DFT results

DFT-PBEsol predicts that MgSc2GeO6 [P21/c] (at 10 GPa) has an average volume per atom of 9.5 Å³ per atom. DFT-PBEsol predicts that cubic SrHfO3 [Pm-3m] (at 2 GPa) (remark: doubtful) has a harmonic average of the effective mass of holes over crystal directions of 1.234 m_e. TPSS predicts that Hf2Ti3N5 [R-3m] has an electronic DOS in a window of about ±0.2 eV centered on the Fermi energy of 0.402 states/eV per atom. DFT-PBE gives Al₃B₃N₅P [Amm2] an electronic DOS in a window of about ±0.4 eV centered on the Fermi energy of 0.117 states/eV per atom. MACE-MPA-0 (machine-learned potential) predicts that Pb₂HfTiO₆ [P4/mmm] (15 GPa) has an average volume per atom of 12.5 Å³ per atom. DFT-PBE gives FeNi₃B₄ [Pm] ([010], [001] shear strain component = +5.4%) (remark: doubtful: it includes the strain energy of another functional's geometry) a strain-induced change in total energy of 12.04 meV/atom. DFT-PBE gives wurtzite HgTe a unit-cell edge length a of 4.701 angstrom, a unit cell dimension c of 7.718 angstrom, a ρ_calc of 7.379 g/cm3, a mean NN distance of 2.882 angstrom, a shortest Hg nearest-neighbour distance of 2.882 angstrom and a distance from mercury to the furthest atom in its first coordination sphere of 2.890 angstrom. When HgTe (cubic, F-43m) is measured, the density is 8120 kg/m³, or 8.12 g/cm³. DFT-PBEsol predicts that YSc₂N₃ [P3̄m1] has an E_f of -1.98 eV/atom. GFN1-xTB (tight binding) predicts that SnSi₄Ge₅ [R3m] (biaxially strained by +2% in the (0001) plane, cell otherwise fixed) has a strain-induced change in total energy of 9.121 meV/atom and a direction-averaged in-plane stress σip (positive for tension) of 2.904 GPa. DFT-PBEsol gives perovskite KMgF₃ [Pm3̄m] (biaxially strained by +3% in the (001) plane, cell otherwise fixed) a calculated direct gap Eg,dir of 7.064 eV. DFT-PBE predicts that ceria (CeO2) [Fm-3m] (+1.5% uniaxial strain along [111]) has a strain-induced change in total energy of 1.117 meV/atom and a uniaxial stress (+ tensile, − compressive) of 1.934 GPa. DFT-PBE gives Ba2CaTi3O9 [Amm2] an E_f of -3.06 eV/atom. DFT-PBEsol predicts that TiNbGe₂Si₂ [C2] has a ρ_calc of 6.363 g/cm3, a mean NN distance of 2.577 angstrom, a unit-cell edge length a of 4.875 angstrom, a b lattice parameter of 8.424 angstrom, a unit cell dimension c of 4.984 angstrom and an angle between the a and c axes of the conventional cell of 119.2 deg. DFT-PBEsol predicts that Nb2TiMoO8 [Pmmm] has an E_f of -2.58 eV/atom. PET-OMat-S (machine-learned potential) gives Co2Ni2SiGe [P-6m2] a C44 of 29.82 GPa, a Poisson's ratio (Voigt–Reuss–Hill average) of 0.407, a vL (polycrystal) of 5.546 km s⁻¹, an aggregate shear-wave velocity VS of 2.198 km s⁻¹ and a ΘD (elastic) of 330.8 K. DFT-PBEsol predicts that ilmenite-type LiAsO₃ (-0.8% (0001) biaxial strain) has a strain-induced change in total energy of 1.858 meV/atom and a direction-averaged in-plane stress σip (positive for tension) of -3.380 GPa. MACE-MPA-0 (machine-learned potential) gives Na₂TaNbO₆ [Fm3̄m] (under uniaxial strain of +2% in the [110] direction, other dimensions fixed) a strain-induced change in total energy of 4.749 meV/atom and a uniaxial stress (+ tensile, − compressive) of 5.870 GPa. rev-vdW-DF2 predicts that WSe₃ [P4/nmm] has an average volume per atom of 34.4 Å³ per atom. LDA (VWN) gives a sheet of SnSSe a calculated band gap of 0.82 eV. DFT (LDA) predicts that CuAu-ordered GaAlN2 [P-4m2] has an energy per atom referenced to the Pm structure of 6.77 meV/atom. DFT-PBE predicts that ZrN [P6₃/mmc] has an electronic DOS in a window of about ±0.2 eV centered on the Fermi energy of 0.275 states/eV per atom, a polycrystalline shear modulus in the Voigt-Reuss-Hill approximation of 143.8 GPa, a Young's modulus (Voigt–Reuss–Hill average) of 360.1 GPa, a C11 of 465.2 GPa, a C12 of 135.8 GPa and a C13 of 115.6 GPa. Measurements on ZrN (fcc, Fm-3m) find a Young's modulus of 510 GPa. Measurements on ZrN (rock salt, Fm-3m) find a shear modulus of 153 GPa (average shear modulus). DFT-PBE predicts that wurtzite AlSb (remark: doubtful: it includes the strain energy of another functional's geometry) has an energy per atom referenced to the I4̄m2 structure of -245.2 meV/atom. DFT-PBE predicts that Ti2N2O [Cmc21] (-1% uniaxial strain along [001]) (remark: doubtful) has a harmonic average of the effective mass of holes over crystal directions of 1.892 m_e. DFT-r2SCAN predicts that CoNiCuAl₃ [Cmcm] has a unit-cell edge length a of 4.134 angstrom, a b lattice parameter of 8.449 angstrom, a unit cell dimension c of 8.364 angstrom, a ρ_calc of 5.959 g/cm3 and a mean NN distance of 2.434 angstrom.